Calculated properties

RbLaW2O8 [C2/m], Zr on La's site by r²SCAN with HSE06 band edges (remark: further charges may be stable) -> transition level below conduction band (+1/0) 0.76 eV, transition level below conduction band (0/-1) 0.60 eV
strontium rhodium tantalum oxide (Sr$_{2}$RhTaO$_{6}$) [No. 87], Rh on the Sr site by r²SCAN with HSE06 band edges -> transition level below conduction band (0/-1) 0.86 eV, transition level below conduction band (-1/-2) 0.25 eV
rubidium zinc beryllium fluoride (RbZnBe$_{3}$F$_{9}$) [No. 188], Be self-interstitial by r²SCAN with HSE06 band edges (remark: further charges may be stable) -> transition level below conduction band (+1/0) 0.09 eV
Hf3O3N2 [Cm], O vacancy, site 2a at 0.91 0 0.82 by r²SCAN with HSE06 band edges -> transition level below conduction band (-1/-2) 0.36 eV
Ca2Ti3O8 [C2/m], Nb on Ti's site, site 4h at 0 0.27 0.5 by DD-RSH-CAM (remark: further charges may be stable) -> transition level below conduction band (+1/0) 1.10 eV
BaTi2O5 [Pnma], O vacancy, site 4c at 0.27 0.25 0.72 by DD-RSH-CAM (remark: further charges may be stable) -> transition level below conduction band (+2/+1) 1.54 eV
TiSn9O20 [C2/m], Nb on Ti's site by r²SCAN with HSE06 band edges (remark: further charges may be stable; Its formation energy is below zero at every Fermi level, so either the crystal takes up this defect in bulk, or a competing phase that would limit it isn't listed) -> transition level below conduction band (+1/0) 0.45 eV
ordoñezite (zinc antimonate), W on the Sb site by DD-RSH-CAM (remark: further charges may be stable) -> transition level below conduction band (+1/0) 0.35 eV
β-hafnium molybdate [No. 15], Fe on the Hf site by r²SCAN with HSE06 band edges -> transition level below conduction band (-1/-2) 0.57 eV
rhombohedral barium metatitanate, Nb on the Ti site by DD-RSH-CAM (remark: further charges may be stable) -> transition level below conduction band (+1/0) 1.51 eV
ZnInGaO$_{4}$ (IGZO) [No. 160], Nb on the Ga site by r²SCAN with HSE06 band edges (remark: further charges may be stable) -> transition level below conduction band (+2/+1) 0.25 eV
CaC$_{2}$O$_{4}$ (calcium ethanedioate) [No. 53], Cl on the O site, 4h site at (0, 0.47, 0.18) by r²SCAN with HSE06 band edges -> transition level below conduction band (0/-1) 0.11 eV